Within r2SCAN meta-GGA, AuC$_{2}$SnTi$_{4}$ (space group P-6m2) is found to have a V$_{zz}$ at the C nucleus of 0.13 ×10²¹ V/m². Within r2SCAN meta-GGA, ZrAuAl (space group P63mc) is found to have a V$_{zz}$ at the Au nucleus of 7.44 ×10²¹ V/m² and an Au quadrupolar asymmetry parameter η$_{Q}$ of 0.00. Within r2SCAN+rVV10, HgI$_{2}$ (space group I4$_{1}$/amd) is found to have a V$_{zz}$ at the Hg nucleus of 4.72 ×10²¹ V/m², a Hg quadrupolar asymmetry parameter η$_{Q}$ of 0.33, a magnitude of the Hg quadrupole coupling constant of 44.2 MHz and a highest Hg NQR frequency of 22.5 MHz. GeIn$_{2}$Pt$_{2}$RhY$_{3}$ (space group Amm2) was studied in r2SCAN meta-GGA, where its V$_{zz}$ at the Pt nucleus equals 41.8 ×10²¹ V/m² and its Pt quadrupolar asymmetry parameter η$_{Q}$ equals 0.07. Within r2SCAN+U, CrF$_{6}$MgRb$_{2}$ (space group I4/mmm) is found to have a V$_{zz}$ at the Rb nucleus of 1.45 ×10²¹ V/m², a magnitude of the Rb quadrupole coupling constant of 4.69 MHz, a highest Rb NQR frequency of 2.34 MHz and a V$_{zz}$ at the Mg nucleus of -1.48 ×10²¹ V/m². Au$_{2}$O$_{4}$Zn (space group I4$_{1}$/amd) was studied in r2SCAN meta-GGA, where its V$_{zz}$ at the Au nucleus equals -9.91 ×10²¹ V/m² and its Au quadrupolar asymmetry parameter η$_{Q}$ equals 0.11. AuGeSc (space group P-62m) was studied in r2SCAN meta-GGA, where its V$_{zz}$ at the Au nucleus equals -9.28 ×10²¹ V/m² and its Au quadrupolar asymmetry parameter η$_{Q}$ equals 0.73. Within r2SCAN meta-GGA, IrRh$_{2}$Zn (space group P4/mmm) is found to have a V$_{zz}$ at the Ir nucleus of -6.54 ×10²¹ V/m², an Ir quadrupolar asymmetry parameter η$_{Q}$ of 0.00, a magnitude of the Ir quadrupole coupling constant of 129 MHz and a highest Ir NQR frequency of 64.6 MHz. BPdPt$_{3}$Sr (space group P6/mmm) was studied in r2SCAN meta-GGA, where its V$_{zz}$ at the Pt nucleus equals -22.7 ×10²¹ V/m² and its Pt quadrupolar asymmetry parameter η$_{Q}$ equals 0.76. IrLa$_{3}$Ni (space group C2/m) was studied in r2SCAN meta-GGA, where its V$_{zz}$ at the Ir nucleus equals -17.9 ×10²¹ V/m² and its Ir quadrupolar asymmetry parameter η$_{Q}$ equals 0.48. Within r2SCAN meta-GGA, BaCa$_{2}$Ga$_{2}$ (space group C2/m) is found to have a V$_{zz}$ at the Ba nucleus of -11.7 ×10²¹ V/m², a Ba quadrupolar asymmetry parameter η$_{Q}$ of 0.58, a magnitude of the Ba quadrupole coupling constant of 66.6 MHz, a highest Ba NQR frequency of 35.1 MHz, a V$_{zz}$ at the Ca nucleus of 2.24 ×10²¹ V/m² and a Ca quadrupolar asymmetry parameter η$_{Q}$ of 0.55. YHfPt2 (space group P21/m) was studied in r2SCAN meta-GGA, where its V$_{zz}$ at the Hf nucleus equals 17.5 ×10²¹ V/m², its magnitude of the Hf quadrupole coupling constant equals 1427 MHz and its highest Hf NQR frequency equals 306 MHz.